Calculated properties

We ran r2SCAN+D3(BJ) on ZrHf₄S₉Te (P3m1) (+1% biaxial strain parallel to (0001)) and found that its lattice constant a is 3.693 angstrom, its lattice parameter c is 29.71 angstrom, its mass per unit volume is 5.778 g/cm³, its average nearest-neighbor distance is 2.570 angstrom, its shortest S–neighbor distance in the first coordination shell is 2.509 angstrom and its maximum first-shell bond length around sulfur is 2.571 angstrom.